CsRbPdCl4 (Pmmm)
functional: LC-ωPBE
calculated direct band gap: 8.931 eV
modulus of rigidity (Hill average): 6.41 GPa
VRH-averaged elastic modulus E: 16.02 GPa
Poisson's ratio (Voigt–Reuss–Hill average): 0.250
longitudinal sound velocity vl (polycrystalline): 2.495 km/s
transverse acoustic velocity vT in polycrystalline form: 1.441 km/s

SnPtSe4 (Imma)
functional: PET-MAD-S 1.6 (machine-learned potential)
formation enthalpy: -0.43 eV/atom

Mg2Cu6B (Fm-3m)
functional: LDA
mean atomic volume: 12.0 Å^3/atom

Ag3SbS2TeSe (P1)
functional: r2SCAN+D4
remark: doubtful: it includes the strain energy of another functional's geometry
enthalpy of mixing ΔH_mix from the C2 end members Ag3SbS2Se2 and Ag3SbS2Te2: 1.963 meV atom⁻¹

Ir3Ge (I4/mcm)
functional: vdW-DF3-opt2
calculated E_gap: 0.00 eV

Sr2ZnO2ClBr (I4mm)
functional: GGA-PBEsol
elastic modulus C13: 25.39 GPa
elastic modulus C33: 43.90 GPa
elastic modulus C44: 25.52 GPa
Poisson's ratio (Voigt–Reuss–Hill average): 0.248
longitudinal sound velocity vl (polycrystalline): 4.306 km/s
transverse acoustic velocity vT in polycrystalline form: 2.493 km/s

BaZnO2 (Cmcm), -1.5% biaxial strain in the (001) plane
functional: M06-SX
calculated direct band gap: 4.367 eV

BaAs2Sb (C2/m)
functional: GGA-PBEsol
remark: without LO-TO splitting
highest Γ-point phonon frequency: 228 cm⁻¹